crystal & case & method & remark & result \\
\hline
CH$_2$CH$_2$OH on Mo(110) with 5.3 preadsorbed Br atoms per nm² & 1.12 nm² cell & optB88-vdW//rev-vdW-DF2 & the same calculation in rev-vdW-DF2 missed its lab check on clean surfaces; the layer rearranges into a higher form than its reference, and a lower one may exist & formation energy w.r.t. CH$_4$(g) + H$_2$O(g) + H$_2$(g) 1.43 eV; adsorption energy penalty vs. the clean surface (positive = weaker binding) 0.54 eV \\
NH$_2$N adsorbed on the Ru (0001) facet & - & RPBE//rev-vdW-DF2 & the same calculation in rev-vdW-DF2 missed its lab check & formation energy with NH$_3$(g) and H$_2$(g) as reference states 1.43 eV \\